First-principles data

## Ca3Sc2ZrAs6 [C2/m]
DFT (r2SCAN) results
unscreened plasma energy of free electrons: 3.19 eV
least unscreened plasma energy over polarisations: 2.49 eV
lowest plasmon: 16.19 eV
sunlight absorbed by an opaque piece: 59 %
daylight through a 10 nm film: 43 %
width of hyperbolic range: 0.00 eV

## Fe5Zn4 [I4/mmm]
DFT (r2SCAN) results
unscreened plasma energy of free electrons: 5.66 eV
least unscreened plasma energy over polarisations: 5.58 eV
lowest plasmon: 15.29 eV
plasmonic quality −ε1/ε2 at 633 nm: 0.52
sunlight absorbed by an opaque piece: 34 %
daylight through a 10 nm film: 30 %

## YMnCo4 [F-43m]
DFT (r2SCAN) results
unscreened plasma energy of free electrons: 4.10 eV
lowest plasmon: 9.22 eV
plasmonic quality −ε1/ε2 at 633 nm: 0.25
sunlight absorbed by an opaque piece: 37 %
daylight through a 10 nm film: 21 %
mean interband ε2 from 800 to 2500 nm: 43

## VRu3 [P63/mmc]
DFT (r2SCAN) results
unscreened plasma energy of free electrons: 5.59 eV
least unscreened plasma energy over polarisations: 4.89 eV
lowest plasmon: 10.81 eV
sunlight absorbed by an opaque piece: 31 %
daylight through a 10 nm film: 7 %
width of hyperbolic range: 0.00 eV

## orthorhombic HfNbMo [Imma]
DFT (r2SCAN) results
unscreened plasma energy of free electrons: 4.73 eV
least unscreened plasma energy over polarisations: 4.50 eV
lowest plasmon: 12.81 eV
sunlight absorbed by an opaque piece: 36 %
daylight through a 10 nm film: 11 %
width of hyperbolic range: 0.00 eV

## orthorhombic Ca₂Cu₂In [Immm]
DFT (r2SCAN) results
unscreened plasma energy of free electrons: 4.29 eV
least unscreened plasma energy over polarisations: 3.02 eV
lowest plasmon: 11.13 eV
plasmonic quality −ε1/ε2 at 633 nm: 1.4
sunlight absorbed by an opaque piece: 29 %
daylight through a 10 nm film: 44 %

## monoclinic Y₂RhSb [P2₁/m]
DFT (r2SCAN) results
unscreened plasma energy of free electrons: 1.85 eV
least unscreened plasma energy over polarisations: 1.12 eV
lowest plasmon: 14.21 eV
sunlight absorbed by an opaque piece: 50 %
daylight through a 10 nm film: 28 %
width of hyperbolic range: 0.00 eV

## hexagonal Y₃PdAl₃Sn₂ [P-62m]
DFT (r2SCAN) results
unscreened plasma energy of free electrons: 3.23 eV
least unscreened plasma energy over polarisations: 2.71 eV
lowest plasmon: 14.17 eV
sunlight absorbed by an opaque piece: 48 %
daylight through a 10 nm film: 23 %
width of hyperbolic range: 0.00 eV

## monoclinic Po₂Se₃ [C2/m]
r²SCAN+rVV10 results
unscreened plasma energy of free electrons: 4.04 eV
least unscreened plasma energy over polarisations: 1.18 eV
lowest plasmon: 6.84 eV
plasmonic quality −ε1/ε2 at 633 nm: 0.14
sunlight absorbed by an opaque piece: 34 %
daylight through a 10 nm film: 10 %

## tetragonal Ca₂Au₃Ga₄Sb [P-4m2]
DFT (r2SCAN) results
unscreened plasma energy of free electrons: 4.72 eV
least unscreened plasma energy over polarisations: 3.49 eV
lowest plasmon: 12.79 eV
plasmonic quality −ε1/ε2 at 633 nm: 0.33
sunlight absorbed by an opaque piece: 36 %
daylight through a 10 nm film: 26 %

## hexagonal Dy₆FeSb₂ [P-62m]
r²SCAN+rVV10 results
unscreened plasma energy of free electrons: 2.03 eV
least unscreened plasma energy over polarisations: 1.87 eV
lowest plasmon: 14.39 eV
sunlight absorbed by an opaque piece: 51 %
daylight through a 10 nm film: 37 %
width of hyperbolic range: 0.00 eV

## rhombohedral Y₂Pd₂Zn₁₅ [R-3m]
DFT (r2SCAN) results
unscreened plasma energy of free electrons: 4.42 eV
least unscreened plasma energy over polarisations: 3.90 eV
lowest plasmon: 12.53 eV
plasmonic quality −ε1/ε2 at 633 nm: 0.55
sunlight absorbed by an opaque piece: 32 %
daylight through a 10 nm film: 28 %

## tetragonal Ag₃Te [I4/mmm]
DFT (r2SCAN) results
unscreened plasma energy of free electrons: 3.11 eV
least unscreened plasma energy over polarisations: 2.98 eV
lowest plasmon: 12.07 eV
sunlight absorbed by an opaque piece: 51 %
daylight through a 10 nm film: 24 %
width of hyperbolic range: 0.00 eV

## orthorhombic Ta₆Nb₅W [Immm]
DFT (r2SCAN) results
unscreened plasma energy of free electrons: 7.44 eV
least unscreened plasma energy over polarisations: 6.80 eV
lowest plasmon: 14.09 eV
plasmonic quality −ε1/ε2 at 633 nm: 0.20
sunlight absorbed by an opaque piece: 32 %
daylight through a 10 nm film: 31 %

## tetragonal LaPtSi₃ [I4mm]
DFT (r2SCAN) results
unscreened plasma energy of free electrons: 4.52 eV
least unscreened plasma energy over polarisations: 2.84 eV
lowest plasmon: 16.12 eV
sunlight absorbed by an opaque piece: 45 %
daylight through a 10 nm film: 20 %
width of hyperbolic range: 0.00 eV

## monoclinic Sc₂RhAu₆ [C2/m]
DFT (r2SCAN) results
unscreened plasma energy of free electrons: 4.04 eV
least unscreened plasma energy over polarisations: 3.81 eV
lowest plasmon: 10.88 eV
sunlight absorbed by an opaque piece: 43 %
daylight through a 10 nm film: 20 %
width of hyperbolic range: 0.00 eV